Computed values

* Si(OEt)4 adsorbed on amorphous SiO2 with 4.1 OH per nm², coverage 0.69 per nm², intact: ωB97M-V//r2SCAN+rVV10 (remark: the same calculation in r2SCAN+rVV10 missed its lab check; one small patch, and a learned potential made the glass; the surface is metastable, as it has a lower form) adsorption energy, defined as E(adsorbate/surface) − E(surface) − E(free adsorbate) -1.55 eV
* a-InGaZnO$_4$ at a low density of 4.75 g/cm³, Ga atom (with a share of the trapped electrons; neighbours O at 1.84, 1.88 and 1.88 Å; nearest metal In at 2.64 Å; 4.38 Å from the defect) at an O vacancy holding one H (charge -1; as H on metal; the missing O was bonded to 1 In, 1 Ga and 2 Zn; nearest metals Zn at 1.7 Å, Ga at 2.0 Å, Zn at 2.3 Å, In at 2.5 Å and Zn at 3.2 Å): r²SCAN (remark: not checked against measurements; a learned potential made the glass; it may ionize in a larger cell; metals trap two of the electrons, and in HSE06 such forms are almost never as stable as charge +1; without the cell's charged background, about 0.2 eV higher per unit of positive charge; with the core hole its sign may differ) initial-state gallium 1s core-electron binding energy minus its mean value in the film without defects -0.18 eV, Ga 1s binding energy shift in the initial-state approximation, relative to the same atom without the defect 0.10 eV
* gas-phase AsOBr$_2$ fragmenting into AsOBr and atomic bromine: PBE0-D3(BJ)//ωB97X-D3(BJ) (remark: not checked against measurements) BDE(0 K) 1.04 eV
* iridium film strained to the in-plane lattice constant of monolayer MoS$_2$: PBEsol (remark: the same calculation in r2SCAN+rVV10 missed its lab check on wetting) formation energy per atom of monolayer 1 relative to the unstrained bulk metal (negative = wetting) 2.90 eV, energy change per atom on transferring metal from its unstrained bulk to monolayer 2 0.76 eV, energy change per atom on transferring metal from its unstrained bulk to monolayer 3 0.71 eV, first-monolayer wetting energy per unit area relative to the bulk metal (negative = wetting) 5.44 J m-2, adsorption energy per atom of the first monolayer, free-atom reference (positive = exothermic) 5.48 eV
* gas-phase reaction Rh(allyl)(CO)3 → Rh(CO)3 + allyl: PBE0-D3(BJ) shortest Rh-C distance to the leaving group in the reactant geometry 2.141 Å, largest Rh-C separation between the centre and the leaving ligand in the reactant 2.204 Å, total WMBO to the leaving ligand 1.13, Bader charge of the leaving ligand in the reactant -0.09 e, electronic bond dissociation energy without fragment relaxation 340 kJ/mol
* pristine TiN(100), ordered monolayer of the phosphonic acid C12H27O3P (R-PO(OH)2 → RPO3* + H2, R = dodecyl), 3.74 molecules per nm², 1 per cell: rev-vdW-DF2 (remark: this kind of calculation missed its lab check) monolayer height, measured from the uncoated surface's highest atom to the molecules' highest atom with H omitted 13.4 Å
* IrAl (#221), unsupported 0.64-nm-thick nanosheet with (110) faces, made, 3 atomic layers, with 7.9 F atoms/nm² adsorbed in an ordered layer on the top face: r²SCAN F height above the topmost atom of the film 1.36 Å, shortest F(ads)–Al interatomic distance 1.76 Å
* bare MgO(100), etch step CH3F(g) → CH3 (on 1 O) + F (on 1 Mg) (CH3F breaking its C-F bond), 1.41 nm² cell: r2SCAN+rVV10 (remark: charges from the smooth valence density) transition-state Bader charge summed over all atoms of the incoming gas -0.32 e, total Bader charge of the gas-derived atoms in the adsorbed product state -0.41 e
* α-Al$_2$O$_3$(0001), hydroxylated, 15.3 bridging OH groups/nm², reaction O-H* + Hf(NEtMe)4 → O-Hf(NEtMe)3* + HNEtMe (first ligand exchange), 1.37 nm² cell: r2SCAN+rVV10 (remark: not checked against measurements) ΔE$_{ads}$ before reaction (negative if bound) -1.30 eV, ΔE$_{rxn}$ from the separated reactants to the separated products, at the most favourable site found -2.19 eV, E$_{rxn}$ with the gaseous product still adsorbed, relative to the separated reactants -0.82 eV
* hydrogenated amorphous silicon carbonitride (a-SiCN:H, 39 at.% H, Si$_{36}$N$_{22}$C$_{28}$H$_{54}$ cell), reaction Si-CH3 + HBr → Si-Br + CH4 of one molecule with one Si-CH3 bond, at one 1.87 Å bond picked for a low transition state, with the attacked Si bonded to 1 N and 3 C, and the leaving C to 3 H and 1 Si at angles of 111°, 111° and 112° to the bond: r2SCAN on r2SCAN+rVV10 geometries (remark: the same calculation in r2SCAN+rVV10 missed its lab check on reaction energies; the glass is a bond-switching model) overall reaction energy from the separated molecule and glass to the reacted glass and gaseous by-product (negative if exothermic) -1.30 eV
* metathesis reaction SnCl$_4$ + Zn(C$_2$H$_5$)$_2$ → Sn(C$_2$H$_5$)Cl$_3$ + Zn(C$_2$H$_5$)Cl in the gas phase: ωB97X-D3(BJ) activation entropy at 298 K and 1 bar relative to the separated reactants on the singlet surface -180.9 J/(mol K), zero-point vibrational energy contribution to the enthalpy of activation from separated reactants along the singlet path 3.5 kJ/mol
* clean 2×1-reconstructed Si(001) surface, band of the scissor of PH2 bonded to Si (one mode per cell) at the reacting site after the step PH3(g) → PH2* + H* (at the two atoms of one dimer (bare Si and bare C)), 2.4 nm² cell: r2SCAN+rVV10 (remark: not checked against measurements; this method's intensities are noisy on Si and Ge, and weak ones by twofold or more; the product may have lower forms) IR intensity per cell with the field normal to the surface 1.8 km/mol
* the reaction SiClI3* → SiClI2* + I* on Si-terminated hexagonal MoSi2(10-11): harmonic transition-state theory on r2SCAN+rVV10//rev-vdW-DF2 (remark: the same calculation in rev-vdW-DF2 missed its lab check on barriers; the saddle has no imaginary mode on a rigid slab) 200 °C forward rate constant, log10(k/s⁻¹) 9.0, 300 °C forward rate constant, log10(k/s⁻¹) 9.7, 400 °C forward rate constant, log10(k/s⁻¹) 10.1, log10 of the reactive sticking coefficient at 300 °C -1.9
* TaCl$_4$(NH$_3$)⁺ + Cl + 2e⁻ channel in electron ionization of gaseous TaCl$_5$(NH$_3$): B2GP-PLYP-D3(BJ)//ωB97X-D3(BJ) (remark: not checked against measurements) 0 K thermochemical threshold energy 10.43 eV
* clean Co(0001) compared with amorphous SiO$_2$ with an OH density of 4.1 nm⁻², initial uptake of tetrakis(dimethylamido)titanium with no inhibitor, precursor at 10 Pa: transition-state theory on optB88-vdW//r2SCAN+rVV10 (no better than guessing on published processes) (remark: r2SCAN+rVV10 missed its lab check on sticking probabilities; first steps on ideal surfaces, not a film's selectivity; one patch of a glass that a learned potential made; the slab has a lower form; this approach missed its lab check on selectivity; uptake on Co(0001) may be too high; uptake on SiO2 may be too high) log10 of the uptake rate ratio of Co(0001) to SiO$_2$ at 150 °C 0.0, log10 of the uptake rate ratio of Co(0001) to SiO$_2$ at 250 °C 0.0, log10 of the uptake rate ratio of Co(0001) to SiO$_2$ at 350 °C 0.0
* polar orthorhombic (Pca21) ZrO2 with Ba on 3.12% of the cation sites and compensating vacancies on 1.56% of the O sites, (111) film at 0% biaxial strain, one quasi-random Zr31BaO63 cell, single domain, axis 1 the long one and 3 along the polarization as counted from fluorite: LDA (remark: not checked against measurements) effective piezoelectric coefficient d$_{33}$,f of a clamped film along the film normal -2.46 pm/V